First-principles data

GGA-PBEsol gives Cd4HgTe2Se3 (space group Cm) (+3% biaxial strain in the (100) plane) an E_strain of 11.81 meV per atom and an average in-plane stress (tensile positive) of 2.134 GPa. MACE-MPA-0 (machine-learned potential) gives orthorhombic Y4PtAl3 (space group #25) ((010)-plane biaxial strain: -4.5%, cell clamped out of plane) an E_strain of 43.57 meV per atom and an average in-plane stress (tensile positive) of -7.183 GPa. PET-MAD-S 1.6 (machine-learned potential) gives rhombohedral GaAl3BP5 (space group #160) (+1% isotropic strain within the (10-10) plane) an E_strain of 2.395 meV per atom and an average in-plane stress (tensile positive) of 1.954 GPa. EAM (force field) gives cubic W3Au (space group #223) (under uniaxial strain of +0.8% in the [111] direction) an E_strain of 0.961 meV per atom and an axial stress under uniaxial loading (tensile positive) of 2.267 GPa. r²SCAN gives rhombohedral magnesium metagermanate (space group #146) ((0001)-plane biaxial strain: -3.6%, cell clamped out of plane) an E_strain of 44.69 meV per atom and an average in-plane stress (tensile positive) of -21.93 GPa. PET-MAD-S 1.6 (machine-learned potential) predicts that orthorhombic NbGe (space group #71) (under uniaxial strain of +1.5% in the [100] direction) has an E_strain of 1.051 meV per atom and an axial stress under uniaxial loading (tensile positive) of 1.276 GPa. rigid-ion Morse (force field) predicts that monoclinic Sc2GeO5 (space group #15) (under uniaxial strain of -1% in the [010] direction) has an E_strain of 0.745 meV per atom and an axial stress under uniaxial loading (tensile positive) of -1.888 GPa. r²SCAN predicts that tetragonal Cd2OTe (space group #122) (-1.5% isotropic strain within the (100) plane) has an E_strain of 1.542 meV per atom and an average in-plane stress (tensile positive) of -0.671 GPa. r²SCAN predicts that BaCu2Se2 (space group Pnma) (+2.4% biaxial strain in the (001) plane, other dimensions held) (remark: doubtful) has an E_strain of 9.998 meV per atom. MACE-MPA-0 (machine-learned potential) gives cubic Fe6PtPd (space group #225) (under uniaxial strain of +0.5% in the [001] direction) an E_strain of 0.036 meV per atom and an axial stress under uniaxial loading (tensile positive) of 0.202 GPa. PET-MAD-S 1.6 (machine-learned potential) gives orthorhombic YSn2 (space group #63) (+1.2% isotropic strain within the (001) plane) an E_strain of 2.176 meV per atom and an average in-plane stress (tensile positive) of 1.100 GPa. GGA-PBEsol predicts that Sr2RuFeO6 (space group C2/m) (-0.5% uniaxial strain along [100]) (remark: doubtful) has an E_strain of 0.081 meV per atom and an axial stress under uniaxial loading (tensile positive) of -0.930 GPa. PET-OMat-S (machine-learned potential) predicts that orthorhombic Sc2CoRh3Sn2 (space group #69) (under uniaxial strain of +1.5% in the [100] direction) has an E_strain of 1.289 meV per atom and an axial stress under uniaxial loading (tensile positive) of 1.695 GPa. r²SCAN+D3(BJ) predicts that rhombohedral V2CAs2 (space group #166) (+0.75% isotropic strain within the (0001) plane) has an E_strain of 1.448 meV per atom and an average in-plane stress (tensile positive) of 2.195 GPa. PET-MAD-S 1.6 (machine-learned potential) predicts that RhGa (space group P213) (+1% biaxial strain in the (001) plane) has an E_strain of 1.918 meV per atom and an average in-plane stress (tensile positive) of 2.148 GPa. vdW-DF2 predicts that rhombohedral In5Ga2PSb6 (space group #160) (+1% isotropic strain within the (0001) plane) has an E_strain of 1.437 meV per atom and an average in-plane stress (tensile positive) of 0.632 GPa. GFN1-xTB (tight binding) gives orthorhombic HfTi4N5 (space group #71) (under uniaxial strain of -0.5% in the [010] direction) an E_strain of 0.096 meV per atom and an axial stress under uniaxial loading (tensile positive) of -1.571 GPa. r²SCAN predicts that orthorhombic PbGe2Si5 (space group #25) ([001] axis strained by +2.4%, remaining dimensions unchanged) has an E_strain of 5.184 meV per atom and an axial stress under uniaxial loading (tensile positive) of 3.041 GPa. GGA-PBEsol predicts that alpha-gallia (space group #167) (+0.75% shear, axes [0001] and [11-20]) has an E_strain of 0.141 meV per atom and a shear stress of 0.603 GPa. MACE-MPA-0 (machine-learned potential) gives tetragonal YbCo2Ga2 (space group #139) (-1% isotropic strain within the (001) plane) an E_strain of 1.159 meV per atom and an average in-plane stress (tensile positive) of -1.132 GPa. CHGNet 0.3.0 (machine-learned potential) gives hexagonal scandium monophosphide (space group #187) (under uniaxial strain of +3% in the [11-20] direction) an E_strain of 4.896 meV per atom and an axial stress under uniaxial loading (tensile positive) of 2.676 GPa. WC gives tetragonal Pb2CdSnS4 (space group #99) (+0.5% isotropic strain within the (001) plane) an E_strain of 0.558 meV per atom and an average in-plane stress (tensile positive) of 0.782 GPa. SevenNet-l3i5+D3(BJ) (machine-learned potential) gives delafossite copper indium oxide (space group #166) ([1-100] axis strained by -1.5%, remaining dimensions unchanged) an E_strain of 1.597 meV per atom and an axial stress under uniaxial loading (tensile positive) of -2.499 GPa. r²SCAN predicts that monoclinic BaSrAg2Au2Sn2Se8 (space group #3) (+2% isotropic strain within the (001) plane) has an E_strain of 2.585 meV per atom and an average in-plane stress (tensile positive) of 0.743 GPa. r²SCAN gives rhombohedral CuInSn2O6 (space group #146) (under uniaxial strain of +2% in the [11-20] direction) an E_strain of 2.938 meV per atom and an axial stress under uniaxial loading (tensile positive) of 3.952 GPa. EAM (force field) gives monoclinic AgCu (space group #11) (under uniaxial strain of -1.5% in the [001] direction) an E_strain of 0.908 meV per atom and an axial stress under uniaxial loading (tensile positive) of -1.361 GPa. PET-OMat-S (machine-learned potential) gives tetragonal Pd9CuSn2 (space group #123) (under uniaxial strain of -1% in the [110] direction) an E_strain of 0.561 meV per atom and an axial stress under uniaxial loading (tensile positive) of -1.152 GPa. GGA-PBEsol gives rhombohedral In6AlSb7 (space group #160) (under uniaxial strain of -0.75% in the [1-100] direction) an E_strain of 0.331 meV per atom and an axial stress under uniaxial loading (tensile positive) of -0.424 GPa. PET-OMAD-S (machine-learned potential) predicts that tetragonal AuCu2Li (space group #119) (+0.8% isotropic strain within the (110) plane) has an E_strain of 0.929 meV per atom and an average in-plane stress (tensile positive) of 1.442 GPa. SevenNet-0 (machine-learned potential) predicts that hexagonal Mg4Pt2GaSn (space group #187) (under uniaxial strain of +1% in the [1-100] direction) has an E_strain of 0.333 meV per atom and an axial stress under uniaxial loading (tensile positive) of 0.561 GPa. PET-MAD-S 1.6 (machine-learned potential) predicts that tetragonal Ti8Fe6IrPt (space group #139) ((110)-plane biaxial strain: -3%, cell clamped out of plane) has an E_strain of 31.30 meV per atom and an average in-plane stress (tensile positive) of -13.26 GPa. r²SCAN predicts that monoclinic Ru6CuRhAl16 (space group #12) (+3% isotropic strain within the (001) plane) (remark: doubtful) has an E_strain of 19.76 meV per atom.